Calculated properties

Q: What does r2SCAN give for Er₂Co₃Si₅ (C2/c, #15) (remark: 4f moments left out)?
A: The slope of ln(magnetic moment) vs. ln(volume) is 5.32 and the hydrostatic bulk modulus is 153 GPa.

Q: What does r2SCAN give for Ti₄CoBi₂ (I4/mcm, #140)?
A: The slope of ln(magnetic moment) vs. ln(volume) is 5.15 and the hydrostatic bulk modulus is 85.3 GPa.

Q: What does r2SCAN give for Cs₄KHg₃F₁₂ (Im3̄m, #229)?
A: The slope of ln(magnetic moment) vs. ln(volume) is 0.12 and the hydrostatic bulk modulus is 44.0 GPa.

Q: What does r2SCAN give for YbSe₂ (P4/nmm, #129)?
A: The slope of ln(magnetic moment) vs. ln(volume) is -0.22 and the hydrostatic bulk modulus is 65.2 GPa.

Q: What does r2SCAN give for VFeCoNi (Pmmm, #47)?
A: The slope of ln(magnetic moment) vs. ln(volume) is 1.69 and the hydrostatic bulk modulus is 182 GPa.

Q: What does r2SCAN give for Mg2ZrNi9 (R-3m)?
A: The slope of ln(magnetic moment) vs. ln(volume) is 1.89 and the hydrostatic bulk modulus is 164 GPa.

Q: What does r2SCAN give for MnGaCr₄S₈ (F4̄3m, #216)?
A: The slope of ln(magnetic moment) vs. ln(volume) is 0.49 and the hydrostatic bulk modulus is 86.0 GPa.

Q: What does r2SCAN give for Ni₃Cu₄Zn (C2/m, #12)?
A: The slope of ln(magnetic moment) vs. ln(volume) is 7.62 and the hydrostatic bulk modulus is 178 GPa.

Q: What does r2SCAN give for Ti6FeS2 (P-62m)?
A: The slope of ln(magnetic moment) vs. ln(volume) is 8.18 and the hydrostatic bulk modulus is 146 GPa.

Task: estimate the r2SCAN result for ScVAs (Pnma, #62).
Answer: slope of ln(magnetic moment) vs. ln(volume) 5.75 and hydrostatic bulk modulus 114 GPa

Task: estimate the r2SCAN result for TiPd₂Zn₃ (P4mm, #99).
Answer: slope of ln(magnetic moment) vs. ln(volume) 1.19 and hydrostatic bulk modulus 138 GPa

Task: estimate the r2SCAN result for Ti₄AuInC₂ (P6̄m2, #187).
Answer: slope of ln(magnetic moment) vs. ln(volume) 2.71 and hydrostatic bulk modulus 151 GPa

Task: estimate the r²SCAN+rVV10 result for CaLaSb (I4/mmm, #139).
Answer: slope of ln(magnetic moment) vs. ln(volume) 0.00 and hydrostatic bulk modulus 50.8 GPa

Q: What does r2SCAN give for Fe6GaAl5 (Cmmm)?
A: The slope of ln(magnetic moment) vs. ln(volume) is 0.84 and the hydrostatic bulk modulus is 140 GPa.

Task: estimate the r2SCAN result for YbCd4O(BO3)3 (Cm).
Answer: slope of ln(magnetic moment) vs. ln(volume) 0.02 and hydrostatic bulk modulus 128 GPa

Task: estimate the r2SCAN result for Ba₃Mn₂S₇ (I4/mmm, #139).
Answer: slope of ln(magnetic moment) vs. ln(volume) 0.77 and hydrostatic bulk modulus 55.4 GPa